Computed values

r2SCAN meta-GGA predicts that a Ga atom (bonded to 4 O and 1 H; to 5 O without the defect; 1.75 Å from the defect) at an O vacancy holding one H (charge -1; as H on metal; the missing O was bonded to 3 Ga; nearest metals Ga at 1.7 Å, Ga at 1.8 Å, Ga at 2.2 Å, In at 3.2 Å and Ga at 3.4 Å) in amorphous In-Ga-O with In:Ga = 1:5 (remark: such values missed their lab check; a learned potential made the glass; metals trap two of the electrons, and in HSE06 such forms are almost never as stable as charge +1) has a C_Q(⁷¹Ga) of 7.4 MHz and a quadrupolar asymmetry parameter ηQ of 0.22.

HISS gives Ir on Ti's site in rutile TiO2 (P42/mnm) (net spin 1 μB at charge 0 and 0 μB at charge -1) (remark: depends on the cell's size; the host also self-traps holes; such values missed their lab check) a PL band width W(0 K) for hole capture by the -1 state of 0.54 eV.

PBEsol ΔSCF on r²SCAN+rVV10 geometries gives a C atom (bonded to 2 O and C, and to O of the surface) of intact adsorbed EtCOOH on clean (-111)-oriented monoclinic ZrO2 surface (surface coverage 0.75 nm⁻²) (remark: its lab check passed, but had no case like this; at best metastable, as a reacted form is lower; a bond of the surface opens) a C 1s binding energy (referenced to the vacuum level of the adsorbate-free surface, calibrated to one measured line) of 294.02 eV.

LAK ΔSCF on r²SCAN geometries gives a Ga atom (with a share of the trapped electrons; neighbours O at 1.87, 1.89 and 1.92 Å; nearest metal Ga at 2.46 Å; 1.53 Å from the defect) at an O vacancy (charge 0; the missing O was bonded to 3 Ga; nearest metals Ga at 1.4 Å, Ga at 1.5 Å, Ga at 2.8 Å, Ga at 3.2 Å and Ga at 3.3 Å) in amorphous Ga2O3 (remark: not checked against measurements; a learned potential made the glass) a ΔEB(Ga 2p) with respect to the pristine-film Ga average of -0.58 eV.

r2SCAN meta-GGA gives an In atom (with a share of the trapped electrons; neighbours O at 2.14, 2.23, 2.23 and 2.32 Å; nearest metal In at 2.97 Å; 1.98 Å from the defect) at an O vacancy holding one H (charge -1; as H on metal; the missing O was bonded to 3 In and 1 Zn; nearest metals In at 1.6 Å, In at 2.0 Å, Zn at 2.1 Å, In at 2.7 Å and In at 3.4 Å) in amorphous mixed oxide of indium, gallium and zinc in the atomic proportions 5:1:3 (remark: not checked against measurements; a learned potential made the glass; it may ionize in a larger cell; metals trap two of the electrons, and in HSE06 such forms are almost never as stable as charge +1; without the cell's charged background, about 0.2 eV higher per unit of positive charge; with the core hole its sign may differ) an In 1s XPS binding energy shift (initial-state approximation) referenced to the mean of all In sites in the defect-free film of 0.60 eV and a change in the atom's initial-state In 1s binding energy on introducing the defect of 0.44 eV.

B3LYP-D4/C-PCM with no outer waters predicts that aqueous [Ru(HSO4)(H2O)5]⁺ (octahedral, singlet, ligand bound by 1 sulfuryl O, protonated at sulfuryl O; ligand, in any protonation state: sulfate) has a ruthenium–sulfuryl O bond length of 2.139 angstrom, a shortest Ru–OH2 bond length of 2.124 angstrom and a max. ruthenium–water bond length r(Ru–Ow) of 2.157 angstrom.

DD-PBE0 on HSE06 geometries gives phosphorus incorporated on the silicon sublattice next to a hydrogen interstitial in zircon-type ZrSiO4 (charge -1, spin 1/2, about C1 symmetry, nucleus: Zr with 8 O at 2.20 to 2.36 Å, with the most spin) (remark: not checked against measurements; this charge is never the stable one) a ⁹¹Zr quadrupole coupling constant CQ of -48.4 MHz.

r2SCAN meta-GGA predicts that oxygen interstitial defect in a-In-Zn-O, In/Zn = 2/1 (at a site where it rests at charge 0 as a peroxide ion, with O bonded to In at 2.16 Å, In at 2.36 Å, In at 2.43 Å, In at 2.57 Å, and O bonded to In at 2.20 Å, In at 2.31 Å) (remark: a learned potential made the glass; not checked against measurements, and a related check on crystals missed; a single hole may be bound too weakly; one site in one model; includes a lasting rearrangement of the glass; a lower form of another sort isn't counted) has a (0/−) defect level below the bottom of the conduction band of 0.27 eV and a (0/−) defect level above the top of the valence band of 0.55 eV.

rev-vdW-DF2 predicts that the band of the symmetric Si-Cl stretch of Cl bonded to Si (one mode per cell) at the reacting site before the step O-SiHCl2* + H2O → O-SiHCl(OH)* + HCl (earlier: SiHCl3 binds at O-H and loses Cl as HCl) on amorphous SiO2 with a surface OH density of 4.1 nm⁻² (lateral cell size 1.5 nm²) (remark: not checked against measurements; one small patch, and a learned potential made the glass; less sure, as it couples to atoms that were held) has an integrated IR absorption intensity per cell, polarised along the surface normal of 0.0 km/mol.

a mean-field microkinetic model on r²SCAN+rVV10//rev-vdW-DF2 (worse than guessing on published processes) predicts that thermal ALD of MoSi2 on Mo/Si-terminated tetragonal MoSi2(110) from MoF5, then SiCl4, then H2 (doses: 10 Pa for 2 s then 100 Pa for 10 s then 100 Pa for 10 s, with 5 s purges) (remark: this model missed its lab check; growth from the precursor alone may be false; self-limited growth, off the film's composition; not yet steady; the outcome rests on a by-product's vapour pressure, which is very unsure) has a net growth per cycle of molybdenum at a deposition temperature of 200 °C of 0.18 atoms/nm², a net growth per cycle of silicon at a deposition temperature of 200 °C of 0.058 atoms/nm², a net growth per cycle of molybdenum at a deposition temperature of 300 °C of 0.56 atoms/nm² and a net growth per cycle of silicon at a deposition temperature of 300 °C of 0.00 atoms/nm².

r²SCAN with semicore states predicts that a Ga atom (bonded to 5 O at 1.84 to 2.09 Å) in amorphous In-Ga-O with In:Ga = 2:1 (non-defective cell, melt-quench realization 5) (remark: such values missed their lab check; a learned potential made the glass) has a C_Q(⁷¹Ga) of -25.7 MHz.

RPBE//rev-vdW-DF2 gives bond cleavage in N2O* to yield N2* and O* on Ir(111) with an acetylacetonate adlayer of 3.1 ligands nm⁻² (1.61 nm² cell, acac: acetylacetonate) (remark: an adsorbed state may be short-lived; the layer has a lower arrangement that the search missed; the search may have missed a lower arrangement of the layer; the reactant is unbound in this method, so this means little) a forward activation barrier from the adsorbed reactant of 0.05 eV.